{"formula": "hexagonal CaTe", "sg": "P63/mmc", "xc": "r2SCAN shifted to the HSE06 gap + SOC", "zero-frequency electronic refractive index": 2.40, "ε_∞": 5.77, "real part of the complex refractive index at 589 nm": 2.58, "birefringence in the long-wavelength limit": 0.026, "birefringence Δn at 589 nm": 0.023, "lowest photon energy with direct absorption coefficient α_dir ≥ 1 μm⁻¹ [eV]": 2.82}
{"formula": "cubic Ag3(SeO4)F", "sg": "P-43m", "xc": "r2SCAN shifted to the HSE06 gap", "zero-frequency electronic refractive index": 1.92, "ε_∞": 3.68, "real part of the complex refractive index at 589 nm": 1.98, "lowest photon energy with direct absorption coefficient α_dir ≥ 1 μm⁻¹ [eV]": 2.95, "calculated absorption edge offset above E_g [eV]": 0.95, "lowest photon energy with direct absorption coefficient α_dir ≥ 10 μm⁻¹ [eV]": 3.78}
{"formula": "FrAgNpSe3", "sg": "Cmcm", "xc": "r2SCAN+rVV10 shifted to the HSE06 gap", "zero-frequency electronic refractive index": 2.51, "ε_∞": 6.31, "real part of the complex refractive index at 589 nm": 3.15, "birefringence in the long-wavelength limit": 0.325, "birefringence Δn at 589 nm": 1.258, "lowest photon energy with direct absorption coefficient α_dir ≥ 1 μm⁻¹ [eV]": 2.02}
{"formula": "tetragonal ordered K0.5Na0.5TlCl4", "sg": "I-4", "xc": "r2SCAN+rVV10 shifted to the HSE06 gap", "zero-frequency electronic refractive index": 1.83, "ε_∞": 3.37, "real part of the complex refractive index at 589 nm": 1.90, "birefringence in the long-wavelength limit": 0.050, "birefringence Δn at 589 nm": 0.057, "Abbe coefficient": 16}
{"formula": "monoclinic PuBr2Cl5", "sg": "C2/m", "xc": "r2SCAN+rVV10 shifted to the HSE06 gap", "zero-frequency electronic refractive index": 2.16, "ε_∞": 4.68, "real part of the complex refractive index at 589 nm": 2.53, "birefringence in the long-wavelength limit": 0.185, "birefringence Δn at 589 nm": 1.015, "lowest photon energy with direct absorption coefficient α_dir ≥ 1 μm⁻¹ [eV]": 1.17}
{"formula": "orthorhombic CsAuP", "sg": "Cmce", "xc": "r2SCAN+rVV10 shifted to the HSE06 gap", "zero-frequency electronic refractive index": 2.63, "ε_∞": 6.93, "real part of the complex refractive index at 589 nm": 3.20, "birefringence in the long-wavelength limit": 0.428, "birefringence Δn at 589 nm": 1.002, "lowest photon energy with direct absorption coefficient α_dir ≥ 1 μm⁻¹ [eV]": 1.99}
{"formula": "Mg2CrWO6", "sg": "P1", "xc": "r2SCAN+U shifted to the HSE06 gap", "zero-frequency electronic refractive index": 2.30, "ε_∞": 5.28, "real part of the complex refractive index at 589 nm": 2.35, "birefringence in the long-wavelength limit": 0.103, "birefringence Δn at 589 nm": 0.189, "lowest photon energy with direct absorption coefficient α_dir ≥ 1 μm⁻¹ [eV]": 1.42}
{"formula": "rhombohedral Zr2Ru3Sb2", "sg": "R3m", "xc": "r2SCAN shifted to the HSE06 gap", "zero-frequency electronic refractive index": 4.60, "ε_∞": 21.1, "real part of the complex refractive index at 589 nm": 5.51, "birefringence in the long-wavelength limit": 0.047, "birefringence Δn at 589 nm": 0.016, "lowest photon energy with direct absorption coefficient α_dir ≥ 1 μm⁻¹ [eV]": 1.35}
{"formula": "Sr3Ta2VO9", "sg": "P-3m1", "xc": "r2SCAN+U shifted to the HSE06 gap", "zero-frequency electronic refractive index": 2.41, "ε_∞": 5.82, "real part of the complex refractive index at 589 nm": 3.74, "birefringence in the long-wavelength limit": 0.094, "birefringence Δn at 589 nm": 1.004, "lowest photon energy with direct absorption coefficient α_dir ≥ 1 μm⁻¹ [eV]": 2.01}
{"formula": "SrHf7O15", "sg": "P1", "xc": "r2SCAN shifted to the HSE06 gap", "zero-frequency electronic refractive index": 2.04, "ε_∞": 4.17, "real part of the complex refractive index at 589 nm": 2.07, "birefringence in the long-wavelength limit": 0.044, "birefringence Δn at 589 nm": 0.047, "Abbe coefficient": 48}
{"formula": "cubic TaOsSb", "sg": "F-43m", "xc": "r2SCAN shifted to the HSE06 gap", "zero-frequency electronic refractive index": 4.04, "ε_∞": 16.3, "real part of the complex refractive index at 589 nm": 5.07, "lowest photon energy with direct absorption coefficient α_dir ≥ 1 μm⁻¹ [eV]": 2.40, "calculated absorption edge offset above E_g [eV]": 1.18, "lowest photon energy with direct absorption coefficient α_dir ≥ 10 μm⁻¹ [eV]": 2.44}
{"formula": "monoclinic SrBiAlS4", "sg": "P21/m", "xc": "r2SCAN shifted to the HSE06 gap + SOC", "zero-frequency electronic refractive index": 2.67, "ε_∞": 7.15, "real part of the complex refractive index at 589 nm": 3.11, "birefringence in the long-wavelength limit": 0.165, "birefringence Δn at 589 nm": 0.094, "lowest photon energy with direct absorption coefficient α_dir ≥ 1 μm⁻¹ [eV]": 2.29}